Calculated properties

crystal; functional; remark; barrier height for electrons going from the substrate to the film [eV]
film of Bi₁₂GeO₂₀(110) on RbGeI₃(110); r2SCAN+rVV10 with HSE06 band edges; this method missed its lab check; 0.76
film of Pb₂ZrTiO₆(100) [perovskite (110)] on Si(100); r2SCAN+rVV10 with HSE06 band edges; this method missed its lab check; -0.20
film of PbS(100) on CrN(100); r2SCAN+rVV10 with HSE06 band edges; -; -1.32
film of Bi₂SiO₅(110) on YScO₃(100); r2SCAN+rVV10 with HSE06 band edges; this method missed its lab check; -2.26
film of cubic ZrO₂(111) on GeSb₂Te₄(0001); r2SCAN+rVV10 with HSE06 band edges; this method missed its lab check; 1.90
film of Sr₂Nb₂O₇(010) on Pb₂ZrTiO₆(110) [perovskite (100)]; r2SCAN+rVV10 with HSE06 band edges; this method missed its lab check; -0.85
film of ZnTe(110) on Bi₂Sn₂O₇(110); r2SCAN+rVV10 with HSE06 band edges; this method missed its lab check; 1.53
film of PbF₂(110) on CaB₂O₄(001); r2SCAN+rVV10 with HSE06 band edges; -; -2.06
I4mm Pb2ZrTiO6(110) [perovskite (100)] on Fm-3m KF(100); r2SCAN+rVV10 with HSE06 band edges; this method missed its lab check; -0.55
P4/nmm PrOBr(001) on C2/m BiS2(10-1); r2SCAN+rVV10 with HSE06 band edges; "4f levels left out; this method missed its lab check"; 2.52
film of Ca₄P₂O(001) on InSb(110); r2SCAN+rVV10 with HSE06 band edges; this method missed its lab check; 1.26
film of PbSe(110) on CuNbO₃(110); r2SCAN+rVV10 with HSE06 band edges; this method missed its lab check; -0.92